Calculations on W4Se5S3 in Cm, no. 8 (uniaxial strain ∥ [010]: +0.75%) with GFN1-xTB (tight binding) yield a theoretical minimum direct band gap of 1.880 eV.
With DFT (PBEsol), we obtain for MgZn3S2Te2 in R3m a theoretical minimum direct band gap of 0.349 eV.